First-principles data

1. MoF2* → MoF* + F* on Mo(110) precovered with 10.7 C/nm², 1.12 nm² cell: r2SCAN+rVV10//rev-vdW-DF2 (remark: the same calculation in rev-vdW-DF2 missed its lab check on clean surfaces' barriers; the surface itself rearranges; the layer rearranges into a higher form than its reference, and a lower one may exist; the layer has a lower arrangement that the search missed; may include a further rebuilding of the surface; the saddle is mainly another motion than the bond's breaking) Ea from the adsorbed reactant 0.52 eV
2. reaction [GeF2(OH)2(H2O)2](aq) ⇌ [GeF2(OH)3]⁻(aq) + H2O + H⁺(aq): r2SCAN-D4/SMD//B3LYP-D4 with 12 explicit outer waters (remark: the same calculation in ωB97M-V/SMD missed its lab check; the method's mean absolute error on like measurements is 2.6 log units) −log Ka at 25 °C 2.0
3. Ni (nickel) (Fm-3m, no. 225), cadmium impurity atom on the (111) facet, unreconstructed, with the A step (close-packed, with a square microfacet), on the vicinal (557) surface with terraces 12.0 Å wide, one Cd per 7.3 Å of step, with Cd in place of a top-layer Ni atom in the terrace's middle: r2SCAN+rVV10 on rescaled PBEsol geometries magnetic moment on the Cd atom 0.0 Bohr magnetons
4. Mg and Zr co-doped wurtzite AlN (8.33% and 8.33% of cation sites, respectively), (0001) film at -1% biaxial strain, one quasi-random Al40Mg4Zr4N48 cell: r2SCAN+rVV10 (remark: this method missed its lab check) optical dielectric constant normal to the c-axis 4.56, ε∞ (E ∥ c) 4.81
5. amorphous phase of SiO2, reaction Si-O + H2 → Si-H + H-O of one molecule with one Si-O bond, at one 1.63 Å bond picked as typical, with the attacked Si bonded to 4 O, and the leaving O to 2 Si at an angle of 142° to the bond: PBE0-D3(BJ) on r2SCAN+rVV10 geometries (remark: not checked against measurements; a learned potential made the glass) pre-reactive complex energy relative to the separated reactants (free molecule and empty glass) -0.15 eV
6. amorphous InGaZnO4 (cooled at 3 K/ps), Ga atom (bonded to 4 O; 3.16 Å from the defect) at interstitial H (charge -1; as H on metal; nearest metals Zn at 1.6 Å, Zn at 1.9 Å, In at 2.5 Å, Zn at 2.7 Å and In at 2.8 Å): LAK on r2SCAN geometries (remark: such values missed their lab check; a learned potential made the glass; usually not the lowest form at this charge; includes a lasting rearrangement of the glass) ⁷¹Ga quadrupolar coupling constant C_Q 10.8 MHz
7. PH3 on aminated monoclinic HfO2(001) bearing 3.8 nm⁻² bridging NH2 and 3.8 nm⁻² bridging OH, coverage 0.95 per nm², intact: RPBE-D3//r2SCAN+rVV10 (remark: not checked against measurements; the surface is metastable, as it has a lower form) adsorption energy E_ads (negative = exothermic) -0.39 eV
8. reaction Ru(C6H6)(chd)* → Ru(C6H6)* + chd* on Al-terminated RuAl(100), chd: 1,3-cyclohexadiene: harmonic transition-state theory on r2SCAN+rVV10//rev-vdW-DF2 (remark: the same calculation in rev-vdW-DF2 missed its lab check on barriers; a lower path, on which other bonds change too, may exist; a much lower path may exist; no saddle, and the path may rise further) log10 k_fwd (s⁻¹) at 200 °C -25.0, log10 k_fwd (s⁻¹) at 300 °C -18.5, log10 k_fwd (s⁻¹) at 400 °C -13.9, lg(k_rev/s⁻¹) at 300 °C, site-normalised, unit coverages -40.1, log₁₀ of the surface reaction probability per collision from the gas phase at 300 °C -30.2
9. intermediate minimum on the potential energy surface for the gas-phase ligand exchange AlF3 + TiCl4 → AlClF2 + TiCl3F, singlet, with both the old and the new bonds: PW6B95-D3(BJ)//ωB97X-D3(BJ) (remark: not checked against measurements) relative enthalpy at 298 K (vs. separated reactants) -93.4 kJ mol⁻¹
10. aqueous-phase scission of the silicon–germanium bond in SiH(GeH3)(SiH3)-GeH3 (a molecular model for SiGe) by the HF2⁻ ion, 3 further explicit waters, etchant at 1 mol/L, associative path: B3LYP-D4/C-PCM (remark: this method missed its lab check; ωB97M-V's barriers for Ge and SiGe are far above those from measured etch rates) free energy difference at 25 °C between the two points that fix the ωB97M-V barrier (upper minus lower) 115.8 kJ mol⁻¹
11. bare, unpassivated (001) surface of the C54 polymorph of TiSi2, C atom (bonded to H and 3 F) of intact adsorbed CHF3, coverage 0.64 per nm²: r2SCAN ΔSCF on r2SCAN+rVV10 geometries (remark: not checked against measurements; the thin slab distorts; the surface is metastable, as it has a lower form) work-function-corrected C 1s binding-energy shift (φ of the adsorbate-free surface added) relative to C coordinated by H and 3 F in the free CHF3 molecule -2.60 eV, initial-state part of the C 1s shift (relative to C bonded to H and 3 F in gaseous CHF3, after adding the adsorbate-free surface's work function) 0.56 eV, final-state (screening) part of the C 1s shift (relative to C bonded to H and 3 F in gaseous CHF3, after adding the adsorbate-free surface's work function) -3.16 eV
12. (0001) face of beta-Si3N4 bearing 6.0 NH2 and 6.0 NH species per square nanometre, C atom (in C3H7Cl2Si; bonded to 2 H, C and Si) of the adsorbed product of the step N-H* + Si(nPr)Cl3 → N-Si(nPr)Cl2* + HCl, coverage 0.67 per nm²: r2SCAN on r2SCAN+rVV10 geometries (remark: the product may have lower forms) ground-state partial charge on C from Bader analysis -0.72 e, Bader charge of C with the core hole (hole charge included) -1.41 e, adsorbate Bader electron gain in the core-hole state (overstates charge transfer) 0.11
13. the aqueous oxidation of the Si-Ge bond of SiH-Ge at a corner of a ten-atom cage cut from silicon and capped with H, as on a (111) face, with Si elsewhere (a cluster model of SiGe) by HO2⁻, 3 further explicit waters, etchant at 1 mol/L, multistep oxidation: ωB97M-V/SMD//B3LYP-D4 (remark: this method missed its lab check; ωB97M-V's barriers for Ge and SiGe are far above those from measured etch rates) ΔG‡ component at 25 °C from the electronic energy in vacuum -99.5 kJ mol⁻¹, continuum solvation contribution to ΔG‡ at 25 °C 105.5 kJ mol⁻¹, contribution of the zero-point energy change to the free energy of activation at 25 °C 2.1 kJ mol⁻¹, thermal enthalpy term in the activation free energy at 25 °C 2.6 kJ mol⁻¹, ΔG‡ − ΔH‡ at 25 °C (entropic term, −TΔS‡) 50.4 kJ mol⁻¹
14. *NCH2CH2N → *NCH2CHN + *H on the Al/Ni-terminated NiAl(110) facet: harmonic transition-state theory on optB88-vdW//rev-vdW-DF2 (remark: the same calculation in rev-vdW-DF2 missed its lab check on barriers) log10 k_fwd (s⁻¹) at 200 °C 4.2, log10 k_fwd (s⁻¹) at 300 °C 5.7, log10 k_fwd (s⁻¹) at 400 °C 6.9, lg(k_rev/s⁻¹) at 300 °C, site-normalised, unit coverages 8.0
15. gas-phase reaction Ti(CH3CH(CH3)O)4 → Ti(CH3CH(CH3)O)3(CH3) + CH3CHO: r2SCAN+rVV10//PBE0-D3(BJ) (remark: not checked against measurements) reaction enthalpy at 298 K 197.1 kJ mol⁻¹
16. the gas-phase dissociation GeEtCl2 → GeCl2 + C2H5: CCSD(T)//ωB97X-D3(BJ) (remark: not checked against measurements) bond dissociation energy D_0 1.18 eV
17. SiOₓ (amorphous, x = 1.5, cell formula Si44O66), reaction Si-Si + NH3 → Si-NH2 + H-Si of one molecule with one Si-Si bond, at one 2.34 Å bond picked as typical, with the attacked Si bonded to 2 O and 2 Si, and the leaving Si to 4 Si at angles of 96°, 97° and 104° to the bond: PBE0-D3(BJ) on r2SCAN+rVV10 geometries (remark: barely checked against measurements; the glass is a bond-switching model; other bonds change too; probably about 0.2 eV too low, to judge by coupled cluster on molecules; the highest of 2 saddles; includes the molecule's move from another atom, where it may react more easily) ETS − E(lowest state of the molecule beside the bond) 3.20 eV
18. Si(111) surface with each topmost Si atom bonded to one H atom, etch step (*Si)3Si• + BCl3(g) → (*Si)3SiCl + BCl2(g) (the dangling bond taking Cl from BCl3), 1.15 nm² cell: rev-vdW-DF2//r2SCAN+rVV10 (remark: r2SCAN+rVV10 missed its lab check on barriers; a state is metallic, and so sensitive to the k-mesh; semilocal DFT tends to lower or remove radicals' barriers) reaction barrier measured from the adsorbed initial state 1.28 eV, overall barrier height (greatest energy of any state above any preceding one, desorption steps included) 1.50 eV
19. shorted MFM capacitor with a Pca21 Hf0.5Zr0.5O2(001) ferroelectric layer and SrVO3(001) electrodes (SrO termination), 8 cation planes thick, ordered alloy, cubic perovskite SrVO3 strained to fit the film, abrupt single-domain model, polarization counted from cubic fluorite, at the interface that the polarization points toward: r2SCAN+rVV10 (remark: not checked against measurements; the electrode is strained by up to 6.8%) surface density of contacts between the film's O and the electrode's Sr 7.6 per nm², minimum O(film)–Sr(electrode) interatomic distance d_min 2.46 Å, avg. contact length, film O to electrode Sr 2.46 Å, surface density of contacts between the film's Zr and the electrode's Sr 15.1 per nm², minimum Zr(film)–Sr(electrode) interatomic distance d_min 3.55 Å, avg. contact length, film Zr to electrode Sr 3.65 Å
20. Ti2CN (I41/amd), Ag on Ti's site, an ordered alloy: r2SCAN (remark: not checked against measurements) solution energy of Ag relative to bulk Ag and bulk Ti 7.34 eV
21. CeO2 (Fm-3m), fluorite-type structure, in tension along [111], other stresses relaxed: PBEsol true tensile stress at 15% strain 11.9 GPa, true tensile stress at 17.5% strain 11.7 GPa, true tensile stress at 20% strain 11.1 GPa
22. single In adatom on a free-standing pristine GaS monolayer, where it lands: r2SCAN+rVV10 net atomic charge of In from Bader analysis 0.62 e, local magnetic moment on the In atom from Hirshfeld partitioning 0.17 Bohr magnetons, total magnetic moment 1 Bohr magnetons, shortest In–S interatomic distance 2.96 Å
23. zinc-blende ZnSe (F-43m), La on Zn's site, in the growth that favours it most, with chemical potentials relative to the elements of -3.31 eV for La and -0.01 eV for Zn: r2SCAN with HSE06 band edges + a hydrogenic model with r2SCAN's band mass (remark: not converged with the cell's size; not checked against measurements) formation energy at the VBM for charge state 0 2.88 eV
24. clean W(110), reaction Mo(CO)6 → Mo(CO)5* + CO* at a full inhibitor layer of iodoethane (bound by EtI → C2H4* + I* + ½ H2; 2.7 per nm²), 1.48 nm² cell: rev-vdW-DF2//r2SCAN+rVV10 (remark: not checked against measurements; from a constrained structure, not a true saddle; the inhibitors move aside, over an unknown barrier; the top may be a constrained point on the way into the layer) ΔETS (vs. separated reactants) 0.33 eV, ETS(inhibited) − ETS(uninhibited), each at its best site 5.17 eV
25. a 4-atom Ni cluster on monolayer MoS2, lowest form found, unreacted with the surface: r2SCAN+rVV10 (remark: this method missed its lab check) energy released per atom when isolated adatoms aggregate into the cluster (positive if exothermic) 0.10 eV, ΔE for detaching one adatom to infinite separation on the surface 0.13 eV, E/atom above the bulk metal 1.48 eV, average binding energy per atom of the supported cluster, free-atom reference (positive = bound) 3.37 eV, fragmentation energy into adsorbed clusters of 2 and 2 atoms 0.27 eV
26. the gas-phase dissociation PH2(CF3)⁺ → PH2⁺ + CF3: ωB97M-V//ωB97X-D3(BJ) (remark: not checked against measurements) fragmentation energy at 0 K 2.58 eV
27. planar-constrained hexagonal h-GaN with 4.17% of the cations replaced by Y, stress-free, one quasi-random Ga46Y2N48 cell: r2SCAN+rVV10 mean Ga charge state from Bader partitioning, positive for electron loss 1.70 e, mean Y charge state from Bader partitioning, positive for electron loss 1.99 e, mean N charge state from Bader partitioning, positive for electron loss -1.71 e
28. interstitial H near the interface of amorphous SiO2 on amorphous InGaZnO4, 1.0 Å into the amorphous InGaZnO4 from interface 1, bonded to 1 O at charge +1, bonded to 2 Ga at charge -1: HSE06 (remark: one site in one model; this method missed its lab check) one third of the trace of the 1H hyperfine tensor A, atom with the most spin, charge state 0 1186.0 MHz
29. alpha-alumina (R-3c, no. 167), Al-site Li, charge -2: r2SCAN on-site spring constant k_min of lithium in the most compliant direction 4.5 eV/Å², on-site IFC of Li (intermediate axis) 6.9 eV/Å², maximum principal value of the onsite force-constant tensor Φii of the lithium atom 6.9 eV/Å²
30. GaN(0001) slab with its topmost Ga atoms present as 75% Ga–OH and 25% Ga–H2O, band of the wag of OH2 bonded to Ga (mixed with the bend of OH bonded to Ga; the lower in wavenumber of 2 such; one mode per cell), 1.0 nm² cell: PBEsol (remark: the slab has an unscreened polarization field) harmonic wavenumber 1068 1/cm
31. dissociative attachment of a free electron to SeCl3 (gas phase, products SeCl2⁻ and Cl): PBE0-D3(BJ)//ωB97X-D3(BJ) (remark: not checked against measurements) thermochemical threshold Eth(0 K) -1.18 eV
32. SiN(CH3)2* → N(CH3)2* + Si* step on the Si-terminated CoSi2(111) slab: rev-vdW-DF2 (remark: this method missed its lab check; the saddle has no imaginary mode on a rigid slab) Ea from the adsorbed reactant 0.44 eV